Task: estimate the an independent-particle absorption spectrum (r2SCAN, shifted to G0W0's gap) result for LiTaMoO6 (Pbcn).
Answer: birefringence at a wavelength of 285 nm 0.420, refractive index at 285 nm 2.90 and computed energy of the absorption threshold above the fundamental gap 0.12 eV

Task: estimate the an independent-particle absorption spectrum (r2SCAN, shifted to G0W0's gap) result for Ba3Ge2O4Te3 (R3m).
Answer: birefringence at a wavelength of 285 nm 0.087, refractive index at 285 nm 2.52 and computed energy of the absorption threshold above the fundamental gap 0.52 eV